Computed values

- NbWB2 (space group Amm2): DFT (r2SCAN) 4d orbital population per Nb atom (occupied states) 4.2, occupied Nb 4d band centre relative to EF -3.81 eV, 5d orbital population per W atom (occupied states) 4.9, occupied W 5d band centre relative to EF -3.84 eV, 2p orbital population per B atom (occupied states) 2.5, occupied B 2p band centre relative to EF -5.35 eV
- NH4Sn(HPO4)F (space group Pnma): r2SCAN+rVV10 electric field gradient (EFG) Vzz at nitrogen nuclei -0.46 ×10²¹ V/m², EFG asymmetry parameter η at the N site 0.91, magnitude of the N quadrupole coupling constant 0.225 MHz, highest zero-field quadrupole resonance frequency of the N nuclei 0.220 MHz, electric field gradient (EFG) Vzz at tin nuclei -26.0 ×10²¹ V/m², EFG asymmetry parameter η at the Sn site 0.06
- Ti3Ge2 (space group P4/mbm): DFT (r2SCAN) mean atoms-in-molecules (AIM) charge on Ti 1.08 e, mean atoms-in-molecules (AIM) charge on Ge -1.62 e
- Sc3Au2Hg3 (space group P-62m): DFT (r2SCAN) DOS at EF 0.70 per eV per atom
- WOI3 (space group P42/mnm): r2SCAN+U+rVV10 effective mass of holes in the c direction 0.31 m₀
- SnN2Te2 (space group C2/m): r2SCAN+rVV10 electric field gradient (EFG) Vzz at tellurium nuclei -7.99 ×10²¹ V/m², EFG asymmetry parameter η at the Te site 0.06
- Hf5Co2Pt (space group I4/mcm): DFT (r2SCAN) ε″ (interband, 0.5 eV) 75, ε″ (interband, 0.75 eV) 51, ε″ (interband, 1 eV) 42, ε″ (interband, 1.25 eV) 37, ε″ (interband, 1.5 eV) 31, ε″ (interband, 2 eV) 24
- RbVO2(SeO4)·3H2O (space group P2_1): r2SCAN shifted to the HSE06 gap direct optical absorption onset E_onset at 1 μm⁻¹ 4.99 eV, theoretical energy difference ΔE (absorption onset minus band gap) 0.39 eV, direct optical absorption onset E_onset at 10 μm⁻¹ 5.58 eV, α_dir(589 nm) 0.00 per μm, limiting efficiency of a 0.5-micrometre-thick solar cell based on the direct absorption spectrum 0.0 %
- La4ScTe5 (space group R-3m): r2SCAN+rVV10 compression modulus 62 GPa
- Pd5Zn2In (space group Pbam): DFT (r2SCAN) spectral reflectance R(λ) at 450 nm 57 %, spectral reflectance R(λ) at 550 nm 64 %, spectral reflectance R(λ) at 633 nm 68 %, spectral reflectance R(λ) at 650 nm 69 %
- La2RhGa3 (space group Fmmm): DFT (r2SCAN) theoretical band gap 0.0 eV
- V4W3Ru2 (space group P-3m1): DFT (r2SCAN) real part of the dielectric function at 633 nm 6.4, dielectric loss factor ε″ at 633 nm wavelength 34
- Zr3InC (space group Cmcm): DFT (r2SCAN) formation enthalpy -0.7 eV atom⁻¹
- Ti10CuSb5 (space group I422): DFT (r2SCAN) real part of the dielectric function at 633 nm -0.12, dielectric loss factor ε″ at 633 nm wavelength 14
- La2Pt4Ga3Bi (space group P-4m2): DFT (r2SCAN) ⟨V_Bader⟩(La) 21.7 Å3, ⟨V_Bader⟩(Pt) 24.6 Å3, ⟨V_Bader⟩(Ga) 14.5 Å3, ⟨V_Bader⟩(Bi) 23.0 Å3
- Y2MnIr4Ga3 (space group P-4m2): DFT (r2SCAN) DOS at the Fermi level (SOC included) 0.39 per eV per atom
- Y4MgIn3 (space group I4/mmm): DFT (r2SCAN) resistivity–mean free path product along the worst axis 29.4 ×10⁻¹⁶ Ω m²
- C6H16CoN10O8 (space group P-1): r2SCAN+rVV10 magnetization M 0.1 μB per atom
- CsKGeSe3 (space group C2/m): r2SCAN+rVV10 effective mass of electrons 1.00 m₀
- La2Ir4GaSn3 (space group P-4m2): DFT (r2SCAN) Sn 5p partial density of states at the Fermi level per eV per Sn atom 0.42
- Na5Nb2F13 (space group C2/m): DFT (r2SCAN) ⟨V_Bader⟩(Na) 8.2 Å3, ⟨V_Bader⟩(Nb) 10.4 Å3, ⟨V_Bader⟩(F) 14.9 Å3
- SrPtV2O8 (space group P-3m1): DFT (r2SCAN) closest V–O contact distance 1.64 Å, closest Pt–O contact distance 1.97 Å, closest Sr–O contact distance 2.62 Å
- SrCaZn (space group P4/mmm): DFT (r2SCAN) closest Ca–Zn contact distance 3.22 Å, closest Sr–Zn contact distance 3.31 Å
- CeNi (space group Cmcm): DFT (r2SCAN) stiffness coefficient c11 71.6 GPa, stiffness coefficient c12 35.9 GPa, stiffness coefficient c13 43.3 GPa, stiffness coefficient c22 73.8 GPa, stiffness coefficient c23 59.5 GPa, stiffness coefficient c33 82.7 GPa